[PBEsol] NaTaN2 (space group No. 166), -1.6% (11-20) biaxial strain: calculated VBM–CBM gap = 1.18 eV
[GLLB-SC] zinc-blende AlAs (space group F-43m), -3% uniaxial strain along [110]: calculated VBM–CBM gap = 2.12 eV [expt.: unstrained AlAs (zinc blende, F-43m): band gap 2.2 eV (300 K)]